1. Ag11Sb (R-3m): r²SCAN D<sub>calc</sub> 10.07 g/cm^3, signed distance to the hull of all other phases (positive above) 22 meV per atom, crystal binding energy relative to isolated atoms 2.82 eV atom⁻¹, DOS at the Fermi level 0.25 per eV per atom
2. Mo(100)/MgO/MnO heterostructure: VASP (PBE+U) work function 2.32 eV, energy of ordering 6.08 meV, thickness-integrated film stress 3.10 N/m, work of separation 2.24 J/m2
3. Zr-Cu-Sn compound ZrCuSn (Pnma, #62): r²SCAN D<sub>calc</sub> 8.12 g/cm^3, signed distance to the hull of all other phases (positive above) -28 meV per atom, crystal binding energy relative to isolated atoms 4.71 eV atom⁻¹, DOS at the Fermi level 0.38 per eV per atom
4. La3Bi (Pm-3m), (100) surface: GGA-PBE surface energy γ 0.71 J/m2
5. Pt-Sn compound Pt<sub>5</sub>Sn (P-62m, #189): r²SCAN D<sub>calc</sub> 18.93 g/cm^3, signed distance to the hull of all other phases (positive above) 64 meV per atom, crystal binding energy relative to isolated atoms 5.48 eV atom⁻¹, DOS at the Fermi level 0.71 per eV per atom
6. Si: the Si(001) surface with 1 P and 1 H added, structure a011e9: our DFT code (PBEsol) net change in energy since the start -1.62 eV
7. HfN/HfO<sub>2</sub> (2.2 nm)/SiO<sub>2</sub> (0.7 nm) with 1 C and 2 N in the oxygen plane: our DFT code (r2SCAN) threshold voltage (Vt) -0.186 V, log10 gate leakage -3.43 A/cm², EWF 4.02 eV
8. Ca<sub>6</sub>GaSbO<sub>2</sub> (Fm-3m, #225), (100) slab: r²SCAN surface energy γ 0.89 J/m2
9. lithium bismuthate (LiBiO<sub>3</sub>) (R3c, #161), neutral O-site vacancy (V<sub>O</sub>), O-rich regime: r²SCAN E<sub>form</sub> 1.35 eV
10. SnS doped to 10^15.6 cm⁻³ with silver, grown at 300 °C in 10^0 bar of hydrogen with the anion chemical potential a fraction 1 of the way from the anion-poor to the anion-rich limit, and subsequently annealed at 250 °C: VASP (PBEsol with hybrid band edges) (remark: hydrogen from H2 or its compound with the anion, whichever gives it the lower chemical potential) log₁₀(p/cm⁻³) 18.29, E<sub>A</sub> − E<sub>V</sub> 0.00140 eV, log₁₀(solubility/cm⁻³) 18.31, thermodynamic supersaturation -0.327 eV
11. Y<sub>2</sub>CI<sub>2</sub> (R-3m, #166): r2SCAN+rVV10 volume per atom 26.9 Å3/atom
12. Ba-Pd-In compound Ba<sub>2</sub>Pd<sub>2</sub>In (Immm, #71): r²SCAN D<sub>calc</sub> 7.03 g/cm^3, signed distance to the hull of all other phases (positive above) 36 meV per atom, crystal binding energy relative to isolated atoms 3.55 eV atom⁻¹, DOS at the Fermi level 0.58 per eV per atom
13. PtGeP (P2<sub>1</sub>3, #198): GGA-PBE volume per atom 17.5 Å3/atom
14. La-Ni-Al compound La<sub>2</sub>NiAl (Pm-3m, #221): r²SCAN computed band gap 0.00 eV
15. europium thulium copper sulfide EuTmCuS<sub>3</sub> (Cmcm, #63): r²SCAN volume per atom 20.7 Å3/atom
16. HfGeTe (P4/nmm, #129): r2SCAN+rVV10 computed band gap 0.00 eV